Simulation summary

Compound; System; Method; Remark; Ga 1s XPS binding energy shift (initial-state approximation) referenced to the mean of all Ga sites in the defect-free film [eV]; Change in the atom's initial-state Ga 1s binding energy on introducing the defect [eV]
non-crystalline InGaZnO4; "Ga atom (bonded to 4 O; 3.91 Å from the defect) at an O vacancy (charge +2; the missing O was bonded to 3 In and 1 Ga; nearest metals In at 2.1 Å, Ga at 2.3 Å, In at 2.5 Å, In at 3.0 Å and Ga at 3.3 Å)"; r2SCAN; "not checked against measurements; a learned potential made the glass; includes a lasting rearrangement of the glass; without the cell's charged background, about 0.2 eV higher per unit of positive charge; with the core hole its sign may differ"; -0.21; -0.04